Computed values

Formula; Space group; Case; Functional; Result
MgCdTe2; P-4m2; +2.4% biaxial strain in the (001) plane; AM05; "energy relative to the unstrained cell 4.462 meV/atom; mean in-plane stress, positive in tension 0.867 GPa"
Hg3ZnSeTe3; Pmm2; +2.4% biaxial strain in the (001) plane, other dimensions held; Stillinger-Weber (force field); "energy relative to the unstrained cell 11.15 meV/atom; mean in-plane stress, positive in tension 2.312 GPa"
RbCO3; R-3c; -1.2% biaxial strain in the (11-20) plane; r²SCAN; "energy relative to the unstrained cell 0.363 meV/atom; mean in-plane stress, positive in tension -0.254 GPa"
CdAs₂ (cadmium diarsenide); I4₁22; -1.6% uniaxial strain along [110]; r²SCAN; "energy relative to the unstrained cell 1.574 meV/atom; uniaxial stress, positive in tension -1.104 GPa"
wurtzite aluminum nitride; -; -0.75% biaxial strain in the (11-20) plane; GGA-PBEsol; "energy relative to the unstrained cell 1.506 meV/atom; mean in-plane stress, positive in tension -2.961 GPa"
4H-silicon carbide; -; +1% biaxial strain in the (10-10) plane; PET-MAD-S 1.6 (machine-learned potential); "energy relative to the unstrained cell 3.090 meV/atom; mean in-plane stress, positive in tension 4.813 GPa"
Hg₂Mg₂SSe₃; P3m1; -2% biaxial strain in the (10-10) plane; r²SCAN; "energy relative to the unstrained cell 4.707 meV/atom; mean in-plane stress, positive in tension -1.391 GPa"
Zn₂Cu₂Ca₃P₄; P-3m1; -1.5% uniaxial strain along [0001]; PET-MAD-S 1.6 (machine-learned potential); "energy relative to the unstrained cell 1.289 meV/atom; uniaxial stress, positive in tension -1.476 GPa"
GaAlB2Sb4; Pmm2; +1% biaxial strain in the (001) plane; optPBE-vdW; "energy relative to the unstrained cell 1.698 meV/atom; mean in-plane stress, positive in tension 1.108 GPa"
ZnCd₃Se₄; Amm2; +2.4% shear strain between [010] and [100]; DFT-LDA; "energy relative to the unstrained cell 0.507 meV/atom; shear stress 0.260 GPa"
BaZnO₂ (barium zincate); P3₁21; -3% uniaxial strain along [1-100]; r2SCAN+rVV10; "energy relative to the unstrained cell 4.302 meV/atom; uniaxial stress, positive in tension -2.754 GPa"
Zn₃Hg₄Se₂Te₅; R3m; +2.4% biaxial strain in the (11-20) plane, other dimensions held; PET-OMAD-S (machine-learned potential); "energy relative to the unstrained cell 10.83 meV/atom; mean in-plane stress, positive in tension 2.284 GPa"
Au₂MgF₈; C2/m; -4.5% biaxial strain in the (001) plane; SevenNet-l3i5+D3(BJ) (machine-learned potential); "energy relative to the unstrained cell 26.41 meV/atom; mean in-plane stress, positive in tension -7.449 GPa"
RbGeSbBr₆; P312; +1% uniaxial strain along [0001]; GGA-PBEsol; "energy relative to the unstrained cell 0.062 meV/atom; uniaxial stress, positive in tension 0.053 GPa"
Hf₂N₂S; Immm; -1.2% uniaxial strain along [010]; r²SCAN; "energy relative to the unstrained cell 1.900 meV/atom; uniaxial stress, positive in tension -3.001 GPa"
SrPbF₆ (strontium hexafluoroplumbate); R-3; +2.25% shear strain between [1-100] and [11-20]; GGA-PBEsol; "energy relative to the unstrained cell 0.368 meV/atom; shear stress 0.270 GPa"